Computed values

r2SCAN+rVV10 predicts that S-substitutional Fe in freestanding ML 2H-WS2 (remark: a lower bound, as the guest's own compounds aren't counted; not checked against measurements) has an energy of formation when neutral, tungsten-rich, taking iron from its bcc crystal of 3.08 eV and an energy of formation when neutral, sulfur-rich, taking iron from its bcc crystal of 4.36 eV.
RPBE on r2SCAN+rVV10 geometries predicts that a polar orthorhombic HfO2(111) thin film (space group Pca2_1) with iridium (111) top and bottom electrodes shorted together (6 cation planes thick, fcc Ir strained to fit the film, abrupt single-domain model, polarization counted from cubic fluorite) (remark: not checked against measurements) has an out-of-plane electric field E_film (negative if opposed to the polarization P) of 0.9 MV/cm.
r2SCAN+rVV10 predicts that a regular Si-O bond near the interface of SiO2 on the polar faces of GaN (1.3 Å into the amorphous SiO2 from interface 1, the Ga face, (0001), of GaN against SiO2, total charge 0, reaction: Si-O + H2O → Si-OH + H-O) (remark: one path at one site in one model; an end point may not be fully relaxed; more than one step, with one saddle converged; not checked against measurements) has a transition-state energy relative to the isolated neutral site and gas-phase H2O of 0.56 eV.
RPBE-D3//r2SCAN+rVV10 gives ZnEt2 adsorbed on bare GaN(10-10) (coverage 0.55 per nm², intact) (remark: not checked against measurements; at best metastable, as a reacted form is lower in r2SCAN+rVV10) an adsorption energy E_ads (negative = exothermic) of -1.31 eV.
LC-ωPBE-D3(BJ)/SMD//B3LYP-D4 gives the aqueous oxidation of the Si-Sb bond of SiH2(OH)-SbH2 (a cluster model of antimony-doped silicon) by HO2⁻ (3 further explicit waters, etchant at 1 mol/L, multistep oxidation) (remark: this method missed its lab check) a relative Gibbs energy of the pre-reactive complex (25 °C, separated reactants as zero) of -12.1 kJ/mol, a Gibbs free energy of the first transition state (Si-O bond formation) relative to the separated reactants at 25 °C of 25.5 kJ/mol, a free energy of the adduct intermediate relative to the isolated reactants at 25 °C of -0.3 kJ/mol, a Gibbs free energy change from the free reactants to the second transition state (Sb–O bond forms as the Si–Sb and O–O bonds break) at 25 °C of 37.0 kJ/mol and a G_rel of the product complex (25 °C, reference: infinitely separated reactants) of -413.5 kJ/mol.
HSE06 on r2SCAN+rVV10 geometries gives a freestanding (011)-oriented HfO2 thin film 4 cation layers thick, cut from the ferroelectric orthorhombic Pca2_1 phase (polar axis c, 1×2 cell, with 1 × (O²⁻ added on the positive face and O²⁻ taken off on the negative face) per 74 Å² cell, faces named by its polarization as cut) (remark: not checked against measurements) a parent-crystal ΔE vs. bulk monoclinic (P21/c) of 72.4 meV per cation.
ωB97M-V//ωB97X-D3(BJ) predicts that the gas-phase dissociative ionization e⁻ + CuH(hfac) → CuH + hfac⁺ (rearranged) + 2 e⁻ (hfac: hexafluoroacetylacetonato) (remark: not checked against measurements) has a thermochemical onset at 0 K of 12.71 eV.
DFT-PBEsol predicts that substitutional Mn on the Si site (Mn(Si)) in 4H-SiC (4H polytype, quasi-cubic (k) Si site, charge +1, 2 unpaired electrons) (remark: from a small supercell, whose images affect the defect strongly) has an on-site spring constant k_min of manganese in the most compliant direction of 20.5 eV/Å², a middle eigenvalue of the on-site force-constant matrix of Mn of 22.6 eV/Å² and an on-site force constant of Mn along the stiffest direction of 22.6 eV/Å².
r2SCAN+rVV10//rev-vdW-DF2 gives the reaction cyclo[CH(SiH3)CHCHCHCH]* → (Cp)* + SiH3* on Si-terminated IrSi(011) (axes b < a < c) (remark: the same calculation in rev-vdW-DF2 missed its lab check; a much lower path may exist; it probably has a faster way to split) an activation barrier relative to the adsorbed reactant of 2.11 eV and a transition-state energy referenced to the vapor-phase reactant of 0.04 eV.
B3LYP-D4/C-PCM gives the aqueous cleavage of the Si-C bond of Si(OH)3-CH2Cl (a cluster model of a low-k film, as made or after a plasma) by HF2⁻ (3 further explicit waters, etchant at 1 mol/L, associative path) (remark: this method missed its lab check) a free-energy increase ΔG at 25 °C between the two states identified by ωB97M-V as setting the barrier of 146.8 kJ/mol.
r2SCAN+rVV10 predicts that the reaction Si-O + HCl → Si-Cl + H-O of one molecule with one Si-O bond in SiO2 glass (at one 1.63 Å bond picked for a low transition state, with the attacked Si bonded to 4 O, and the leaving O to 2 Si at an angle of 122° to the bond) (remark: not checked against measurements; a learned potential made the glass) has an insertion energy of the intact molecule from the gas phase to a site beside the bond in the empty glass of -0.47 eV.
DFT-r2SCAN gives the coincidence interface of Cu(111) with Ta-terminated rock-salt TaN(111) (matched at 13:9 surface cells, rotated by 13.9°, TaN strained by -2.3% and -2.3%) (remark: this method missed its lab check; an idealized interface; the partner has distorted) a Wad of 4.08 J m⁻².
HSE06 + Boltzmann transport with a constant mean free path gives LaAu (Pnma) (r2SCAN structure, axes b < c < a) (remark: the same calculation in r2SCAN missed its lab check) an apparent charge-carrier density from the modulus of the mean Hall constant at 295 K of 1.55 ×10²² cm⁻³ and a Hall mobility per nm of mean free path at 295 K of 1.48 cm2/V·s.
r2SCAN+rVV10 gives a 2-atom Ir cluster on bare wurtzite ZnO(10-10) (lowest form found, unreacted with the surface) (remark: this method missed its lab check; rests on an intact structure that is metastable against reacting with the surface) a −E_form per atom of the adsorbed cluster, relative to isolated adatoms (positive = stable) of 1.31 eV, an energy required to detach a single atom from the cluster onto the bare surface as an isolated adatom of 2.62 eV, a formation energy per atom relative to the bulk metal of 3.51 eV and a cluster binding energy per atom with respect to atoms in vacuum (> 0 if bound) of 4.07 eV.
DFT-r2SCAN predicts that interstitial O in zinc-blende GaAs (F-43m) (charge 0, C1 symmetry, local vibrational mode: the 2nd highest of 2) has a harmonic ¹⁶O → ¹⁸O isotope shift for the defect O atom of -13.5 1/cm.
DFT-r2SCAN predicts that Hf5GaSn3 (P63/mcm) (r2SCAN structure) has a mean Fermi velocity vF of 4.06 ×10⁵ m/s.